Calculated properties

We ran r²SCAN on Co3 Fe2 Ga1 in P-62m, no. 189 and found that its volume per atom is 11.6 A^3/atom.

We ran rev-vdW-DF2 on Cl3 In1 Sr1 in Cmcm, no. 63 and found that its ρ is 3.35 g cm⁻³ and its decomposition energy ΔE_d (compound minus competing phases) is 36 meV per atom.

When Cu2 In11 La5 Ni4 in Cmmm, no. 65 is calculated with r²SCAN, the minimum over directions of the phonon-limited resistivity ρ at 300 K (r2SCAN, with SOC correction if any) is 62.12 uOhm cm.

When rocksalt ScN in Fm-3m, no. 225 is calculated with HSE, the formation energy per atom is -2.07 eV per atom. Experimentally, it has a formation enthalpy of -75 kcal/mol (298 K).

We ran r²SCAN on Y4MnSe7 in Cm and found that its rigidity modulus is 30 GPa and its Young's modulus E is 79 GPa.

When B12 Th1 in Fm-3m, no. 225 is calculated with r²SCAN, the volume per atom is 8.4 A^3/atom.

We ran r²SCAN on Mg5OS4 in I-4m2 and found that its volume per atom is 19.6 A^3/atom.

We ran HSE06+D3 on ZnGa2S4 in P-3m1 and found that its net magnetization is 0.00 μB/atom.

When Ba3 Ce1 Se7 in Imm2, no. 44 is calculated with r2SCAN+rVV10, the ρ is 5.39 g cm⁻³, the decomposition energy ΔE_d (compound minus competing phases) is -2 meV per atom and the E_coh per atom is 4.58 eV per atom.

When Cd1 Cs2 Sn1 Te4 (110) in I-4, no. 82 is calculated with r²SCAN, the surface energy σ is 0.25 J/m^2.

When Cu1 Ga1 Mg2 S4 in Pmn21, no. 31 is calculated with r²SCAN, the volume per atom is 20.6 A^3/atom.

When Ge1 S4 Sc2 (001) in Pnma, no. 62 is calculated with r²SCAN, the surface energy σ is 0.46 J/m^2.

When ordered Ta1.5Nb0.5S3 in P6322, no. 182 is calculated with r²SCAN, the formation energy per atom is -1.28 eV per atom.

When Al2 Si2 Sr1 in P-3m1, no. 164 is calculated with r²SCAN, the rigidity modulus is 45 GPa and the Young's modulus E is 109 GPa.

We ran r²SCAN on Ba2 O4 V1 in P21/c, no. 14 (remark: the magnetic order is undecided) and found that its maximum magnetic moment on an individual atom is 0.67 Bohr magnetons, its magnetization is 0.10 T and its E(lowest non-FM order) − E(FM) is 0.0 meV per magnetic atom.

We ran strained cells' stresses (r2SCAN+U) on PbCu2O2 in C2/c and found that its longitudinal elastic stiffness given to AMSET is 83 GPa.

We ran r2SCAN+rVV10 on Rb3 S1 Se2 in P-62m, no. 189 and found that its bulk modulus B_0 is 18 GPa.

We ran r2SCAN+rVV10 on Ga1 N1 and found that its bulk modulus B_0 is 201 GPa. Experimentally, Ga1 N1 (P63mc) has a bulk modulus of 210 GPa (wurtzite, Brillouin scattering).

When Ge1 O5 Y2 in C2/c, no. 15 is calculated with DD-r2SCANH with spin-orbit coupling, the theoretical bandgap energy is 7.24 eV.

When Hf3 O1 (11-26) in R-3c, no. 167 is calculated with r²SCAN, the surface energy σ is 2.24 J/m^2.

When Hg1 La3 O1 in Imma, no. 74 is calculated with the bands' velocities (r2SCAN, with PBEsol's spin-orbit correction), the plasma frequency (r2SCAN, with any SOC correction) is 2.70 eV.

We ran AMSET (on HSE06's bands) on Ge1 Se3 Si1 in C2/m, no. 12 (wavelength: 940, thickness: 600, diameter: 5, bias: 1.2, gap: HSE06, bands: hse06, shift: -0.94) (remark: with an input set by hand) and found that its electron mobility (μ_e) in the PD is 107.2 cm²/(V s) and its hole mobility in the photodiode is 20.9 cm²/(V s).

We ran r²SCAN on Ge2 Sr1 Zn4 (041) in Cmmm, no. 65 and found that its surface energy σ is 0.60 J/m^2.

We ran HSEsol on ordered In0.25Al0.75Sb in P-43m, no. 215 and found that its formation energy per atom is -0.24 eV per atom.